- In<sub>4</sub>Al<sub>3</sub>GaN<sub>8</sub> [#6]: r²SCAN+rVV10 (remark: doubtful: it includes the strain energy of another functional's geometry) energy of mixing from InGaN2 and InAlN2 in the Pm structure -3.286 meV/atom
- In<sub>2</sub>AlGaN<sub>4</sub> [#6]: DFT-PBEsol (remark: doubtful: it includes the strain energy of another functional's geometry) energy of mixing from InGaN2 and InAlN2 in the Pm structure 0.678 meV/atom